DFT results

[HSE06 hybrid DFT] α-alumina in R-3c, F on the O site neighboring Zr on the Al site, q = -1, S = 1/2, approximately C1 symmetry: total net spin on aluminum atoms = 0.14 electrons, total net spin on fluorine atoms = 0.06 electrons, total net spin on oxygen atoms = 0.20 electrons, total net spin on zirconium atoms = 0.59 electrons
[r2SCAN on HSE06 geometries] aluminum nitride, C on the N site neighboring Y on the Al site, S = 1/2 center, net charge 0, symmetry ~C3v: total net spin on aluminum atoms = 0.03 electrons, total net spin on carbon atoms = 0.69 electrons, total net spin on nitrogen atoms = 0.17 electrons, total net spin on yttrium atoms = 0.10 electrons